HSE06 gives Ca$_{2}$CdTe$_{5}$Zn$_{2}$ (space group I$\bar{4}$m2) a computed bandgap of 2.08 eV.
r²SCAN predicts that Au2InAlS2Se2 (space group C2) (-1% biaxial strain in the (010) plane) (remark: doubtful: two programs disagree under PBEsol) has a computed bandgap of 1.97 eV.
HSE06 predicts that Br$_{5}$In$_{2}$K$_{3}$ (space group I4/mmm) has a computed bandgap of 2.52 eV.
B1WC gives Ag$_{2}$GeS$_{2}$Se (space group Cmc2$_{1}$) a computed bandgap of 1.49 eV.
HSE06 predicts that ordered InSe$_{0.5}$S$_{0.5}$ (space group R3m) (same cell size and shape as Y$_{2}$SeS) has a computed bandgap of 0.00 eV.
GW (G0W0 from r²SCAN) gives Cd$_{2}$O$_{6}$SbY (space group R3) (same cell size and shape as Cd$_{2}$YBiO$_{6}$) a computed bandgap of 3.21 eV.
HSE12 predicts that C$_{2}$CuGaZr$_{4}$ (space group P$\bar{6}$m2) (same cell size and shape as Ti$_{4}$CuGaC$_{2}$) has a computed bandgap of 0.00 eV.
PBEsol0 predicts that ordered RbCd$_{0.5}$Zn$_{0.5}$Sb (space group P$\bar{6}$m2) has a computed bandgap of 1.30 eV.